Computed values

DFT-HSE06 gives TiFeCoAl (F-43m) a calculated smallest direct gap of 1.436 eV.
LAK gives C₂H₄N₂S₂ (#14) a calculated smallest direct gap of 2.639 eV.
PBEsol0 gives C₅H₅Br₅ (#14) (at 2 GPa) a calculated smallest direct gap of 5.479 eV.
DFT-r2SCAN gives Zn₃Se₂Te (#157) a calculated smallest direct gap of 1.423 eV.
DFT-PBEsol predicts that Cd₂Mg₃S₃Se₂ (#44) (ε_biax = -1.6% in the (010) plane) has a calculated smallest direct gap of 1.705 eV.
DD-RSH-CAM gives Tl₄HClBr₂ (#10) (in the Cs₄HClBr₂ lattice) a calculated smallest direct gap of 3.284 eV.
MS1 predicts that Na₂TlPO₄ (#121) has a calculated smallest direct gap of 3.827 eV.
HSEsol gives C₅H₁₂N₂S (#14) (at 1 GPa) a calculated smallest direct gap of 5.124 eV and a hole mass (harmonic mean over directions) of 3.086 m_e.
DSH predicts that LaHAt₂ (#160) (in the LaFAt₂ lattice) has a calculated smallest direct gap of 4.227 eV.
WC gives ZrTiNi₂Si₂ (#115) (in the ZrTiPt₂Si₂ lattice) a calculated smallest direct gap of 0.609 eV.
r2SCANh gives arsenic(V) chloride (#12) (at 1.5 GPa) a calculated smallest direct gap of 2.276 eV.
GW (G₀W₀@HSE06) gives Sr₂MoO₅ (#107) a calculated smallest direct gap of 5.524 eV.